Computed values

Ge₃Te₂O₁₂ [R3̄]
functional: r2SCAN meta-GGA
self-trapped hole level depth: 1.37 eV
E_ST(h⁺): 0.55 eV
STH level depth on oxygen: 1.37 eV

La2MgSnO6 [P21/c]
functional: HSE06 hybrid DFT
theoretical band gap: 5.78 eV

O3-NaScO₂
functional: r²SCAN+rVV10
K_0: 118 GPa

(101̄4) TaCu₃Po₃Se surface [R3m]
functional: r2SCAN meta-GGA
remark: may be polar
γ_surf: 0.51 J/m^2

(011̄2) SrCdO₂ surface [R3̄m]
functional: r2SCAN meta-GGA
γ_surf: 0.40 J/m^2

Hf₂Nb₃AlGeSi₂ [Pnma]
functional: r2SCAN meta-GGA
formation energy: -0.71 eV/atom

ZrNb2Cl6 [P-1], (100) surface
functional: r²SCAN+rVV10
γ_surf: 0.23 J/m^2

Re₂₃OsAl₂₄Si₂₄ [Amm2], H at an interstitial site (Hᵢ)
functional: r2SCAN meta-GGA
binding energy of an extra hydrogen atom to the host lattice: -1.55 eV
effective volume of one added hydrogen atom: 3.5 Å3
change in the cell's net magnetic moment due to a single hydrogen interstitial: 0.00 μB